First-principles data

YScTe2Se2 (P-1)
functional: r2SCAN
volume: 27.9 Å³ per atom

CsAu2In3 (P-3m1)
functional: r2SCAN
volume: 31.4 Å³ per atom